DFT results

r²SCAN gives Zr2TiGeO8 in P2 a compression modulus of 211 GPa.

r²SCAN gives YTa(AsO4)2(SeO4) in Cc, #9 a compression modulus of 44 GPa.

r2SCAN+rVV10 predicts that Na6Fe(SO4)4 in P21/c has a compression modulus of 49 GPa.

r²SCAN gives RhSiTe in Pbca, #61 a compression modulus of 127 GPa.

r²SCAN predicts that Mg2In2Te5 in P-3m1 has a compression modulus of 22 GPa.

r²SCAN predicts that Ba2GeN in P2_1/c, #14 has a compression modulus of 26 GPa.

r2SCAN+rVV10 predicts that Pb2ZnO2Cl2 in C2/m, #12 has a compression modulus of 44 GPa.

r²SCAN gives ErMnNi4 in F-43m, #216 a compression modulus of 153 GPa.